First-principles data

- monoclinic V₃Ni₇ [C2/m]: a learned potential, quasi-harmonic to first order, on a structure that the potential relaxed and DFT didn't mean linear thermal expansion at 300 K by a learned potential 10.0 10⁻⁶/K, mean linear thermal expansion from 300 to 1000 K by a learned potential 10.6 10⁻⁶/K, mean Grüneisen parameter at 300 K by a learned potential 1.81, thermal pressure coefficient at 300 K by a learned potential 6.10 MPa/K
- tetragonal CaNiN (calcium nickel nitride) [P4₂/mmc]: a learned potential, quasi-harmonic to first order, on a structure that the potential relaxed and DFT didn't mean linear thermal expansion at 300 K by a learned potential 7.8 10⁻⁶/K, mean linear thermal expansion from 300 to 1000 K by a learned potential 9.1 10⁻⁶/K, mean Grüneisen parameter at 300 K by a learned potential 1.06, thermal pressure coefficient at 300 K by a learned potential 2.40 MPa/K, thermal expansion along a at 300 K by a learned potential 4.6 10⁻⁶/K, thermal expansion along b at 300 K by a learned potential 4.6 10⁻⁶/K
- orthorhombic LiEr₄Ge₄ [Pnma]: a learned potential, quasi-harmonic to first order, on a structure that the potential relaxed and DFT didn't mean linear thermal expansion at 300 K by a learned potential 11.3 10⁻⁶/K, mean linear thermal expansion from 300 to 1000 K by a learned potential 11.7 10⁻⁶/K, mean Grüneisen parameter at 300 K by a learned potential 1.43, thermal pressure coefficient at 300 K by a learned potential 2.60 MPa/K, thermal expansion along a at 300 K by a learned potential 12.6 10⁻⁶/K, thermal expansion along b at 300 K by a learned potential 11.9 10⁻⁶/K
- tetragonal MgZnSn₂As₄ [I4̄]: a learned potential, quasi-harmonic to first order, on a structure that the potential relaxed and DFT didn't mean linear thermal expansion at 300 K by a learned potential 5.0 10⁻⁶/K, mean linear thermal expansion from 300 to 1000 K by a learned potential 5.5 10⁻⁶/K, mean Grüneisen parameter at 300 K by a learned potential 0.61, thermal pressure coefficient at 300 K by a learned potential 0.90 MPa/K, thermal expansion along a at 300 K by a learned potential 5.6 10⁻⁶/K, thermal expansion along b at 300 K by a learned potential 5.6 10⁻⁶/K
- pseudobrookite-type cobalt dititanate: a learned potential, quasi-harmonic to first order, on a structure that the potential relaxed and DFT didn't mean linear thermal expansion at 300 K by a learned potential 5.7 10⁻⁶/K, mean linear thermal expansion from 300 to 1000 K by a learned potential 7.1 10⁻⁶/K, mean Grüneisen parameter at 300 K by a learned potential 1.17, thermal pressure coefficient at 300 K by a learned potential 3.19 MPa/K, thermal expansion along a at 300 K by a learned potential 2.1 10⁻⁶/K, thermal expansion along b at 300 K by a learned potential 7.6 10⁻⁶/K
- cubic ScPd [Pm3̄m]: a learned potential, quasi-harmonic to first order, on a structure that the potential relaxed and DFT didn't mean linear thermal expansion at 300 K by a learned potential 12.2 10⁻⁶/K, mean linear thermal expansion from 300 to 1000 K by a learned potential 12.5 10⁻⁶/K, mean Grüneisen parameter at 300 K by a learned potential 2.01, thermal pressure coefficient at 300 K by a learned potential 4.51 MPa/K, thermal expansion along a at 300 K by a learned potential 12.2 10⁻⁶/K, thermal expansion along b at 300 K by a learned potential 12.2 10⁻⁶/K
- TiNb2C2 [R-3m]: a learned potential, quasi-harmonic to first order, on a structure that the potential relaxed and DFT didn't mean linear thermal expansion at 300 K by a learned potential 4.78 10⁻⁶/K, mean linear thermal expansion from 300 to 1000 K by a learned potential 5.8 10⁻⁶/K, mean Grüneisen parameter at 300 K by a learned potential 1.36, thermal pressure coefficient at 300 K by a learned potential 3.36 MPa/K, thermal expansion along a at 300 K by a learned potential 4.5 10⁻⁶/K, thermal expansion along b at 300 K by a learned potential 4.5 10⁻⁶/K
- Zn2VO4 [Imma]: a learned potential, quasi-harmonic to first order, on a structure that the potential relaxed and DFT didn't mean linear thermal expansion at 300 K by a learned potential 7.5 10⁻⁶/K, mean linear thermal expansion from 300 to 1000 K by a learned potential 9.0 10⁻⁶/K, mean Grüneisen parameter at 300 K by a learned potential 1.32, thermal pressure coefficient at 300 K by a learned potential 4.01 MPa/K, thermal expansion along a at 300 K by a learned potential 1.4 10⁻⁶/K, thermal expansion along b at 300 K by a learned potential 7.9 10⁻⁶/K
- LaSc3TiS8 [R-3m]: a learned potential, quasi-harmonic to first order, on a structure that the potential relaxed and DFT didn't mean linear thermal expansion at 300 K by a learned potential 11.1 10⁻⁶/K, mean linear thermal expansion from 300 to 1000 K by a learned potential 11.8 10⁻⁶/K, mean Grüneisen parameter at 300 K by a learned potential 1.115, thermal pressure coefficient at 300 K by a learned potential 1.81 MPa/K, thermal expansion along a at 300 K by a learned potential 11.4 10⁻⁶/K, thermal expansion along b at 300 K by a learned potential 11.4 10⁻⁶/K
- YAP (yttrium orthoaluminate): a learned potential, quasi-harmonic to first order, on a structure that the potential relaxed and DFT didn't mean linear thermal expansion at 300 K by a learned potential 6.5 10⁻⁶/K, mean linear thermal expansion from 300 to 1000 K by a learned potential 8.3 10⁻⁶/K, mean Grüneisen parameter at 300 K by a learned potential 1.39, thermal pressure coefficient at 300 K by a learned potential 4.06 MPa/K, thermal expansion along a at 300 K by a learned potential 2.7 10⁻⁶/K, thermal expansion along b at 300 K by a learned potential 8.0 10⁻⁶/K; vs observed: linear thermal expansion coefficient 8.2 10⁻⁶/K, linear thermal expansion coefficient 9 10⁻⁶/K (perovskite, single crystal)